Calculated properties

* P penetration into Rh(100), 1.7 P atoms/nm², from the most stable surface site to the most stable site 2.15–4.3 Å below the surface: BEEF-vdW + harmonic transition-state theory on rescaled rev-vdW-DF2 geometries and vibrations (remark: not checked against measurements; the saddle leads to a state with a displaced host atom) log10 of the rate constant in s⁻¹ (200 °C) -21.4, log10 of the rate constant in s⁻¹ (300 °C) -15.5, log10 of the rate constant in s⁻¹ (400 °C) -11.3
* GeSe<sub>2</sub> in the amorphous state, reaction Ge-Se + HF → Ge-F + H-Se of one molecule with one Ge-Se bond, for one 2.44 Å Ge–Se bond chosen for its low-energy transition state, attacked Ge coordinated by 2 Se, leaving Se by 2 Ge, Ge–Se–Ge angle 94°: transition-state theory on r²SCAN+rVV10 (remark: not checked against measurements; a learned potential made the glass; may be several orders of magnitude too high; the attacked bond doesn't fully break; no tunnelling or back reaction) log10 of the rate constant in s⁻¹ (once the molecule is beside the bond, 25 °C) 0.5, log10 of the rate per bond in s⁻¹ (in equilibrium with the gas at 1 bar, 25 °C) 0.2